Meep, on r2SCAN gives Co2Tb3Ge3 [No. 63] a WGP extinction ratio at 365 nm of 27.8 dB and a wire-grid polarizer transmittance at 365 nm of 65 %.
Meep, on r2SCAN gives La3Pt4Zn4 [Immm] a WGP extinction ratio at 365 nm of 30.5 dB and a wire-grid polarizer transmittance at 365 nm of 66 %.
Meep, on PBEsol gives Cu4Sc3Ge4 [No. 71] (gap: HSE06, wavelength: 365, period: 100, width: 30, height: 150) a WGP extinction ratio at 365 nm of 31.5 dB and a wire-grid polarizer transmittance at 365 nm of 66 %.
Meep, on r2SCAN with the gap of HSE06 predicts that NiCsI3 [No. 194] has a WGP extinction ratio at 365 nm of 6.7 dB and a wire-grid polarizer transmittance at 365 nm of 77 %.
Meep, on r2SCAN+rVV10 gives Ba5La3Te8 [R-3m] a WGP extinction ratio at 365 nm of 11.3 dB and a wire-grid polarizer transmittance at 365 nm of 78 %.
Meep, on PBEsol predicts that BiPtBa [No. 187] (gap: HSE06, wavelength: 365, period: 100, width: 30, height: 150) has a WGP extinction ratio at 365 nm of 23.1 dB and a wire-grid polarizer transmittance at 365 nm of 65 %.
Meep, on r2SCAN+U with the gap of HSE06 predicts that cubic V2HfO7 [No. 205] has a WGP extinction ratio at 365 nm of 0.0 dB and a wire-grid polarizer transmittance at 365 nm of 96 %.
Meep, on r2SCAN gives ScNb4C4 [I4/m] a WGP extinction ratio at 365 nm of 25.1 dB and a wire-grid polarizer transmittance at 365 nm of 66 %.
Meep, on r2SCAN predicts that Heusler Co2MnGa [Fm-3m] has a WGP extinction ratio at 365 nm of 32.9 dB and a wire-grid polarizer transmittance at 365 nm of 71 %.
Meep, on r2SCAN gives NbPt2 [Immm] a WGP extinction ratio at 365 nm of 42.7 dB and a wire-grid polarizer transmittance at 365 nm of 63 %.
Meep, on r2SCAN predicts that Bi4Ag3Ba2Li [No. 99] has a WGP extinction ratio at 365 nm of 25.8 dB and a wire-grid polarizer transmittance at 365 nm of 66 %.
Meep, on r2SCAN+rVV10 with the gap of HSE06 gives CuInTe2 [I-42d] a WGP extinction ratio at 365 nm of 17.6 dB and a wire-grid polarizer transmittance at 365 nm of 72 %.
Meep, on r2SCAN+rVV10 predicts that Ni6Sn2Sb [I4mm] has a WGP extinction ratio at 365 nm of 23.7 dB and a wire-grid polarizer transmittance at 365 nm of 65 %.
Meep, on r2SCAN gives Tm [No. 166] a WGP extinction ratio at 365 nm of 24.5 dB and a wire-grid polarizer transmittance at 365 nm of 67 %.
Meep, on r2SCAN gives GaCdLa [No. 194] a WGP extinction ratio at 365 nm of 25.0 dB and a wire-grid polarizer transmittance at 365 nm of 65 %.
Meep, on r2SCAN predicts that ZnFe4 [No. 166] has a WGP extinction ratio at 365 nm of 31.2 dB and a wire-grid polarizer transmittance at 365 nm of 66 %.
Meep, on r2SCAN gives Hf4BN3 [No. 221] a WGP extinction ratio at 365 nm of 14.3 dB and a wire-grid polarizer transmittance at 365 nm of 65 %.
an index that was given by hand gives CuHf2Si2 [No. 12] (gap: HSE06, wavelength: 365, period: 100, width: 30, height: 150) (remark: with an index that was given by hand) a WGP extinction ratio at 365 nm of 31.0 dB, a wire-grid polarizer transmittance at 365 nm of 67 %, a 365 nm refractive index (RI) of the film of 2.35 and an imaginary refractive index k of the film at 365 nm of 3.08.
Meep, on r2SCAN predicts that Cu4Sc3Si4 [No. 71] has a WGP extinction ratio at 365 nm of 30.8 dB and a wire-grid polarizer transmittance at 365 nm of 66 %.
Meep, on r2SCAN predicts that Ti2Sr2As2OF2 [No. 139] (gap: own, wavelength: 365, period: 100, width: 30, height: 150) has a WGP extinction ratio at 365 nm of 19.9 dB and a wire-grid polarizer transmittance at 365 nm of 68 %.
Meep, on r2SCAN gives La2Te5 [No. 63] a WGP extinction ratio at 365 nm of 21.7 dB and a wire-grid polarizer transmittance at 365 nm of 68 %.
Meep, on r2SCAN gives Heusler ZnCo2Ge a WGP extinction ratio at 365 nm of 17.3 dB and a wire-grid polarizer transmittance at 365 nm of 67 %.
an index that was given by hand gives 1T-TiTe2 [P-3m1] (gap: HSE06, wavelength: 365, period: 100, width: 30, height: 150) (remark: with an index that was given by hand) a WGP extinction ratio at 365 nm of 40.1 dB, a wire-grid polarizer transmittance at 365 nm of 63 %, a 365 nm refractive index (RI) of the film of 3.29 and an imaginary refractive index k of the film at 365 nm of 2.80.
Meep, on r2SCAN gives MgBaSi [No. 129] a WGP extinction ratio at 365 nm of 34.0 dB and a wire-grid polarizer transmittance at 365 nm of 66 %.
Meep, on r2SCAN gives Ga9Ag2Er3 [No. 71] a WGP extinction ratio at 365 nm of 33.9 dB and a wire-grid polarizer transmittance at 365 nm of 69 %.
Meep, on r2SCAN predicts that Co2Sc3Ge3 [No. 63] has a WGP extinction ratio at 365 nm of 29.0 dB and a wire-grid polarizer transmittance at 365 nm of 65 %.
Meep, on r2SCAN+U with the gap of HSE06 gives W3Bi17O33 [No. 1] a WGP extinction ratio at 365 nm of 5.4 dB and a wire-grid polarizer transmittance at 365 nm of 88 %.
Meep, on r2SCAN predicts that Ni5Mn [No. 123] has a WGP extinction ratio at 365 nm of 27.7 dB and a wire-grid polarizer transmittance at 365 nm of 70 %.
Meep, on r2SCAN with the gap of HSE06 gives IrCs4O4 [No. 12] a WGP extinction ratio at 365 nm of 0.3 dB and a wire-grid polarizer transmittance at 365 nm of 96 %.
Meep, on r2SCAN gives Sc5Se3 [No. 62] a WGP extinction ratio at 365 nm of 14.7 dB and a wire-grid polarizer transmittance at 365 nm of 62 %.
an index that was given by hand predicts that BiSc2Te [No. 166] (gap: HSE06, wavelength: 365, period: 100, width: 30, height: 150) (remark: with an index that was given by hand) has a WGP extinction ratio at 365 nm of 32.3 dB, a wire-grid polarizer transmittance at 365 nm of 66 %, a 365 nm refractive index (RI) of the film of 2.65 and an imaginary refractive index k of the film at 365 nm of 2.83.
Meep, on r2SCAN gives InFe2Y4Ge4 [No. 12] a WGP extinction ratio at 365 nm of 30.5 dB and a wire-grid polarizer transmittance at 365 nm of 65 %.